Simulation summary

Cu3 Ga4 Se8 (P-4) / r2SCAN / elastic stiffness C16 0.0 GPa
As2 Ba1 P1 (C2/m) / r2SCAN+rVV10 / elastic stiffness C44 29.0 GPa / elastic stiffness C55 25.2 GPa / elastic stiffness C66 26.0 GPa / elastic stiffness C15 -8.2 GPa / elastic stiffness C25 -7.6 GPa / elastic stiffness C35 3.6 GPa
Ba1 Ni1 S4 Sc2 (Cmcm) / r2SCAN / elastic stiffness C11 163 GPa / elastic stiffness C12 55.1 GPa / elastic stiffness C13 39.8 GPa / elastic stiffness C22 133 GPa / elastic stiffness C23 53.4 GPa / elastic stiffness C33 151 GPa
Co2 Hf2 In1 (P4/mbm) / r2SCAN / elastic stiffness C11 210 GPa / elastic stiffness C12 99.7 GPa / elastic stiffness C13 95.4 GPa / elastic stiffness C33 186 GPa / elastic stiffness C44 89.0 GPa / elastic stiffness C66 75.1 GPa
Rh1 Sn3 Y3 (C2/m) / r2SCAN / elastic stiffness C46 0.8 GPa
Cu2 O9 Sr3 Ta1 (P-3m1) / r2SCAN / elastic stiffness C11 274 GPa / elastic stiffness C12 103 GPa / elastic stiffness C13 95.8 GPa / elastic stiffness C33 281 GPa / elastic stiffness C44 79.9 GPa / elastic stiffness C14 10.0 GPa
La1 Mg5 Y2 (I4/mmm) / r2SCAN / elastic stiffness C11 82.4 GPa / elastic stiffness C12 4.4 GPa / elastic stiffness C13 32.0 GPa / elastic stiffness C33 59.9 GPa / elastic stiffness C44 39.3 GPa / elastic stiffness C66 14.7 GPa
As4 La3 Y1 (Cmmm) / r2SCAN+rVV10 / elastic stiffness C11 133 GPa / elastic stiffness C12 25.0 GPa / elastic stiffness C13 63.7 GPa / elastic stiffness C22 173 GPa / elastic stiffness C23 25.0 GPa / elastic stiffness C33 133 GPa